First-principles data

DFT (r2SCAN) run on Y2RuZn4 (space group P4/nmm), (001) surface, ending in half a plane of Y over Y finished: specific surface energy = 1.35 J/m2
DFT (r2SCAN) run on CdP2 (space group Pna21, #33), (100) slab, Cd-terminated, with P beneath finished: specific surface energy = 0.49 J/m2
DFT (r2SCAN) run on Ni2BaGe2 (space group Pnma, #62), (100) slab, terminated by 2 Ge, with BaNi2 beneath finished: specific surface energy = 1.04 J/m2
DFT (r2SCAN) run on tetragonal Heusler FeRh2Sb, (101) slab, terminated by half a plane of Fe, with Rh beneath finished: specific surface energy = 1.47 J/m2